DFT results

1. (110) slab in vacuum with 10 cation layers cleaved from bulk rock-salt MgO (space group Fm-3m), 2×2 slab, coverage of 5 H2O per 50 Å² on each face: r2SCAN+rVV10 (remark: not checked against measurements) spacing between cation layers 1 and 2 (counted from the surface, mean of both faces) 1.552 Å, spacing between cation layers 2 and 3 (counted from the surface, mean of both faces) 1.453 Å, spacing between cation layers 3 and 4 (counted from the surface, mean of both faces) 1.492 Å, spacing between cation layers 4 and 5 (counted from the surface, mean of both faces) 1.476 Å, spacing between cation layers 5 and 6 (counted from the surface, mean of both faces) 1.485 Å
2. w-AlN:La with La at 16.7% of cation sites, (0001) growth plane, 0% biaxial strain, disorder represented by a single quasi-random Al40La8N48 supercell: r2SCAN+rVV10 (remark: not checked against measurements) longitudinal sound speed along c at open circuit 8.76 km/s
3. amorphous InGaZnO4 (cooled at 3 K/ps), Ga atom (bonded to 5 O at 1.87 to 2.13 Å) (the higher in coupling of 2 such), defect-free, quenched sample 3: r2SCAN with semicore states (remark: such values missed their lab check; a learned potential made the glass) quadrupole coupling C_Q of ⁷¹Ga -16.0 MHz
4. polar orthorhombic (Pca21) HfO2 with Cr on 18.8% of the cation sites and compensating vacancies on 4.69% of the O sites, σ = 0, Hf26Cr6O61 SQS (one configuration), monodomain, direction 1 = longest axis, direction 3 = +P defined from the fluorite structure: r2SCAN+rVV10 (remark: not checked against measurements) elastic constant C11 293 GPa, elastic constant C22 373 GPa, elastic constant C33 356 GPa, elastic constant C23 120 GPa, elastic constant C13 93 GPa, elastic constant C12 132 GPa
5. Si (Fd-3m), in shear on (111) along [1-10], other stresses relaxed: DFT (r2SCAN) strain energy (at 1.4% shear strain) 0.7 meV/atom, strain energy (at 3.5% shear strain) 4.7 meV/atom, strain energy (at 7% shear strain) 18.5 meV/atom, strain energy (at 10.5% shear strain) 41.2 meV/atom, strain energy (at 14% shear strain) 71.5 meV/atom, strain energy (at 17.5% shear strain) 107.8 meV/atom
6. amorphous GaZnO_x (Ga/Zn = 5/1), O atom (bonded to 3 Ga; 3.95 Å from the defect) at an O vacancy (charge 0; the missing O was bonded to 3 Ga; nearest metals Ga at 1.6 Å, Ga at 1.6 Å, Ga at 2.3 Å, Ga at 3.3 Å and Ga at 3.7 Å): DFT (r2SCAN) (remark: such values missed their lab check; a learned potential made the glass) quadrupole coupling C_Q of ¹⁷O 5.64 MHz, field-gradient asymmetry η 0.23
7. B-Nb2O5, interstitial Ti: DFT (r2SCAN) (remark: this charge state isn't settled) distance from the Ti atom to its nearest neighbour, O (charge +2) 1.91 Å
8. clean Si0.5Ge0.5(001)-(2×1) strained to Si (−2.0%), reaction P (adatom) + Si (top layer) → P (top layer) + Si (adatom) (an adatom's exchange into the top layer), 2.36 nm² supercell: RPBE//r2SCAN+rVV10 (remark: not checked against measurements; one random arrangement of the alloy) reaction energy 0.00 eV, reaction energy (to the product, at the best site found) -0.13 eV
9. reaction Zn(Me-amd)(C2H5)* → Zn(C2H5)* + Me-amd* on Cu(111), Me-amd: N,N'-dimethylacetamidinate: harmonic transition-state theory on rev-vdW-DF2 (remark: this method missed its lab check on barriers; no saddle, as the path falls straight to the products; a reactant or product has no intact minimum) log10 of the backward rate constant in s⁻¹ (300 °C, per site at unit coverages) 11.3
10. alpha-quartz SiO2, C–C complex (C(O)–C(O)), charge +1, spin 1/2, about C1 symmetry, nucleus: O with 2 Si at 1.57 to 1.64 Å, 2.98 Å from the atom with the most spin: r2SCAN on HSE06 geometries (remark: this charge is never the stable one; in a test radical the isotropic part was over 25% off the all-electron value) isotropic ¹⁷O hyperfine coupling a -7.14 MHz, axial ¹⁷O hyperfine coupling b (A∥ = a + 2b) -6.55 MHz
11. Cu2O(100) with 5.6 bridging OH per nm² (a model of copper's native oxide), reaction OH* + aniline → NHPh* + H2O, 1.43 nm² cell, gas at 10 Pa: transition-state theory on optB88-vdW//r2SCAN+rVV10 (remark: r2SCAN+rVV10 missed its lab check on sticking probabilities) Arrhenius activation energy of the reaction from the adsorbed state (250 °C) 0.57 eV, log10 of the rate constant of the reaction from the adsorbed state in s⁻¹ (250 °C) 6.7, log10 of the reverse rate constant in s⁻¹ (250 °C) 6.6, log10 of the reaction probability per collision (250 °C) -3.0
12. gas-phase reaction Ti(iBu)4 → TiH(iBu)3 + Me2C=CH2: ωB97M-V magnitude of the transition state's imaginary frequency 110 cm-1, C-H distance in the transition state (breaking bond) 2.001 Å, Ti-C distance in the transition state (breaking bond) 2.412 Å, Ti-H distance in the transition state (forming bond) 1.698 Å
13. unsupported (001) thin film of β-phase (C2/m) Ga2O3 with a thickness of 3 cation layers, 12.2 x 3.0 x 5.8 Å reference cell for hkl, uncovered surfaces: r2SCAN+rVV10 (remark: not checked against measurements; it may have no barrier to the lower form; only metastable; the k-mesh can miss a band edge) electron affinity (from the bulk band edge, face with the higher vacuum level) 5.36 eV, electron affinity (from the bulk band edge, face with the lower vacuum level) 5.26 eV
14. amorphous InGaO_x (In/Ga = 1/1), O atom (bonded to 1 In and 2 Ga; 2.96 Å from the defect) at an O vacancy (charge 0; the missing O was bonded to 3 Ga; nearest metals Ga at 1.5 Å, Ga at 1.7 Å, Ga at 2.5 Å, In at 3.0 Å and Ga at 3.3 Å): DFT (r2SCAN) (remark: not checked against measurements; a learned potential made the glass; with the core hole its sign may differ) initial-state O 1s binding-energy shift (relative to its element's mean in the defect-free film) -0.03 eV, initial-state O 1s binding-energy shift (relative to the same atom without the defect) -0.12 eV
15. overlayer of NH on Si-terminated CoSi2(111), supercell area of 1.12 nm²: rev-vdW-DF2 (remark: the surface itself rearranges; lies above a mixture of thinner and denser layers in rev-vdW-DF2) work function (5.4 per nm²) 3.88 eV, mean Bader charge per adsorbate (5.4 per nm²) -1.29 e, work function (8.1 per nm²) 3.61 eV, mean Bader charge per adsorbate (8.1 per nm²) -1.32 e, work function (14.3 per nm²) 3.84 eV, mean Bader charge per adsorbate (14.3 per nm²) -1.38 e
16. RuAl (Pm-3m), Ti diffusing by the vacancy mechanism, substitutional on the Al site, paired with V_Al: DFT (r2SCAN) Bader charge of Ti (in the lowest state) 1.49 e, magnetic moment of Ti (in the lowest state) 0.01 μB, relaxation volume (in the lowest state) 1.7 Å³, shortest Ti-Ru distance (in the lowest state) 2.59 Å, shortest Ti-Al distance (in the lowest state) 2.97 Å
17. Hf6CoBi2 (P-62m), after r2SCAN structural relaxation: DFT (PBEsol) ballistic conductance per area (across the (0001) plane) 0.720 ×10¹⁵ S/m², ballistic conductance per area (across the (10-10) plane) 0.195 ×10¹⁵ S/m², ballistic conductance per area (across the (11-20) plane) 0.197 ×10¹⁵ S/m², ballistic conductance per area (across the (10-11) plane) 0.640 ×10¹⁵ S/m²
18. CNH2(ads) on Mo5Si3(110) with Si termination: rev-vdW-DF2 shortest bond from adsorbate C to surface Mo 2.05 Å, C-N bond length within the adsorbate 1.32 Å, N-H bond length within the adsorbate 1.02 Å
19. amorphous Al2O3 with 7.2 OH per nm², carrying the product of MoF6 → MoF5* + F* (with one of the surface's O pulled off it and onto the Mo in the product's settled form, so that the unit has no bond to the surface), H2 adsorbed, 1.11 nm² cell: rev-vdW-DF2//r2SCAN+rVV10 (remark: not checked against measurements; one patch of a glass that a learned potential made; the precursor's own reaction is doubtful; the slab has a lower form) molecular adsorption energy (negative if bound) -0.09 eV
20. first intermediate in the aqueous cleavage of the Si-N bond of Si(NH2)2F-NHSiH3 (a cluster model of silicon nitride) by acid hydrolysis with H3O⁺, 2 further explicit waters, etchant at 1 mol/L, associative path; at this point: adduct: B3LYP-D4/C-PCM Si-N distance (bond to the leaving group) 1.713 Å, Si-O distance (new bond) 1.890 Å, angle between the new bond and the bond to the leaving group 89 degrees
21. an adlayer of cymene on Ru(10-11), 1.59 nm² cell, cymene: p-cymene: rev-vdW-DF2 (remark: not checked against measurements) mean adsorption energy per adsorbate (negative if bound) (0.6 per nm²) -2.98 eV, mean adsorption energy per adsorbate (negative if bound) (1.3 per nm²) -2.75 eV, mean adsorption energy per adsorbate (negative if bound) (1.9 per nm²) -2.62 eV
22. β-Si3N4(0001) with 6.0 NH2 and 6.0 NH per nm², band of the symmetric N-H stretch of hydrogen-bonded NH2 bonded to two Si (one mode per cell) at the reacting site after the step N-MoF5* + NH3 → N-MoF4(NH2)* + HF (earlier: MoF6 binds at N-H and loses F as HF; one surface proton had also moved), 1.5 nm² cell: DFT (PBEsol) (remark: such values missed their lab check in r2SCAN+rVV10; the product may have lower forms) harmonic wavenumber 2716 cm-1
23. a free-standing (011) film of 8 cation layers cut from polar orthorhombic (Pca21) ZrO2, polar axis c, with 3 H2O taken up on each face per 38 Å² cell: r2SCAN+rVV10 (remark: not checked against measurements; sensitive to the arrangement of H) vacuum level at the polarization's positive face minus that at its negative face -2.05 eV
24. MgF2 surface with (110) orientation, reaction Mg(hfac)2* → Mg vacancy + Mg(hfac)2(g) at a top Mg atom (originally bonded to 5 F), 1.58 nm² supercell: rev-vdW-DF2//r2SCAN+rVV10 (remark: not checked against measurements; a state may be metastable) desorption energy of the etch product 3.47 eV